Computed values

formula; case; method; remark; mean differential reaction energy over the range from zero to this coverage [eV]
rearranged form of α-cristobalite SiO2(101) with NH2, after replacing 4.9 NH2 per nm² by Cl; reaction NH2(surface) + 1/2 Cl2(g) → Cl(surface) + 1/2 N2(g) + H2(g), surface area of 1.63 nm² per cell; rev-vdW-DF2//r2SCAN+rVV10; "not checked against measurements; the surface is metastable, as it has a lower form"; -0.27